[r²SCAN-D4//ωB97X-D3(BJ)] gaseous PtO(OH)2, name: dihydroxooxoplatinum (remark: not checked against measurements): vertical IE = 9.15 eV, IP_ad = 9.03 eV, EA_v = 1.23 eV, electron affinity E(optimized neutral) − E(optimized anion) = 2.59 eV, vertical detachment energy (VDE) of the anion = 3.29 eV
[PBE0-D3(BJ)//ωB97X-D3(BJ)] gaseous MgCl(OEt), name: chloro(ethoxo)magnesium (remark: not checked against measurements): vertical IE = 9.56 eV, IP_ad = 9.08 eV, EA_v = 0.29 eV, electron affinity E(optimized neutral) − E(optimized anion) = 0.84 eV, vertical detachment energy (VDE) of the anion = 1.72 eV
[ωB97M-V//ωB97X-D3(BJ)] gaseous Ir(hfac), name: (hexafluoroacetylacetonato)iridium (remark: not checked against measurements): vertical IE = 7.87 eV, IP_ad = 7.80 eV, EA_v = 1.39 eV
[r²SCAN-D4//ωB97X-D3(BJ)] gaseous S(OH)2, name: dihydroxosulfur (remark: not checked against measurements): vertical IE = 9.08 eV, IP_ad = 8.61 eV
[r²SCAN-D4//ωB97X-D3(BJ)] gaseous ZrMeCl2, name: dichloro(methyl)zirconium (remark: not checked against measurements): vertical IE = 7.57 eV, IP_ad = 7.22 eV, EA_v = 0.80 eV
[ωB97M-V//ωB97X-D3(BJ)] gaseous IrClBr3, name: tribromochloroiridium (remark: not checked against measurements; a ground state's spin is unsure; spin-contaminated): vertical IE = 9.33 eV, EA_v = 3.65 eV
[PBE0-D3(BJ)//ωB97X-D3(BJ)] gaseous SnMe3(NMe2), name: (dimethylamido)trimethyltin (remark: not checked against measurements): vertical IE = 7.42 eV, IP_ad = 6.83 eV
[CCSD(T)//ωB97X-D3(BJ)] gaseous N2O, name: nitrous oxide: vertical IE = 12.94 eV, IP_ad = 12.84 eV
[ωB97M-V//ωB97X-D3(BJ)] gaseous Si2H3, name: disilenyl radical (remark: not checked against measurements): vertical IE = 8.35 eV, EA_v = 2.04 eV, vertical detachment energy (VDE) of the anion = 2.18 eV
[ωB97M-V//ωB97X-D3(BJ)] gaseous PdBr, name: palladium monobromide (remark: not checked against measurements; includes a large, rough spin-orbit shift): vertical IE = 9.26 eV, IP_ad = 9.26 eV
[ωB97M-V//ωB97X-D3(BJ)] gaseous NH2, name: amino radical (remark: not checked against measurements): vertical IE = 12.07 eV, EA_v = 0.66 eV, electron affinity E(optimized neutral) − E(optimized anion) = 0.67 eV, vertical detachment energy (VDE) of the anion = 0.66 eV
[B2GP-PLYP-D3(BJ)//ωB97X-D3(BJ)] gaseous SO2I2, name: diiododioxosulfur (remark: not checked against measurements): vertical IE = 9.89 eV, adiabatic IP (cation fragments into a weakly bound complex) = 7.93 eV, EA_v = 2.21 eV, electron affinity E(optimized neutral) − E(optimized anion) = 3.44 eV, vertical detachment energy (VDE) of the anion = 4.12 eV
[ωB97M-V//ωB97X-D3(BJ)] gaseous SiH2(NsBu2), name: (di-sec-butylamido)dihydridosilicon (remark: not checked against measurements): vertical IE = 6.65 eV, IP_ad = 5.85 eV, EA_v = 0.40 eV, electron affinity E(optimized neutral) − E(optimized anion) = 1.25 eV, vertical detachment energy (VDE) of the anion = 1.98 eV
[PBE0-D3(BJ)//ωB97X-D3(BJ)] gaseous WO2Br, name: bromodioxotungsten (remark: not checked against measurements): vertical IE = 9.91 eV, IP_ad = 9.32 eV, EA_v = 2.29 eV, electron affinity E(optimized neutral) − E(optimized anion) = 2.44 eV, vertical detachment energy (VDE) of the anion = 2.56 eV
[PBE0-D3(BJ)//ωB97X-D3(BJ)] gaseous ZnMe2(NHMe2), name: (dimethylamine)dimethylzinc (remark: not checked against measurements): vertical IE = 8.32 eV, IP_ad = 7.41 eV
[PBE0-D3(BJ)//ωB97X-D3(BJ)] gaseous Si(iPr)Cl2, name: dichloro(isopropyl)silicon (remark: not checked against measurements): vertical IE = 8.20 eV, IP_ad = 7.14 eV, EA_v = 1.21 eV, vertical detachment energy (VDE) of the anion = 2.78 eV